1. initially adsorbate-free Al(110) slab with O added at an areal density of 4.4 nm⁻², recoil ejection of AlO from the surface, collective kick of the AlO unit (shared ligands in) along the surface normal, outward, 1 Al–Al, 3 Al–O and 1 O–Al bonds to the surface, Al at −0.94 Å relative to the highest atom, 0.90 nm² cell, 0 K: r²SCAN avg. Bader charge (bonded Al neighbors, pre-kick) 1.16 e, avg. Bader charge (bonded O neighbors, pre-kick) -1.72 e